First-principles data

formula & symmetry & case & functional & mean outward displacement of first-shell atoms from the defect site [Å] & maximum displacement of a host atom from its unrelaxed position [Å] \\
\hline
YNbO4 & P2/c, no. 13 & neutral Nb vacancy, 24-atom cell & GGA-PBEsol & 0.238 & 0.641 \\
TaC & P63mc & neutral C vacancy (site 2 of 2), 32-atom cell & GGA-PBEsol & -0.212 & 0.236 \\
HfZrSe2Te2 & P-3m1 & neutral Zr-on-Hf antisite, 24-atom cell & r2SCAN+D3(BJ) & 0.021 & 0.021 \\
SiO2 & P6322 & neutral O vacancy (site 1 of 2), 36-atom cell & GGA-PBEsol & -0.315 & 0.633 \\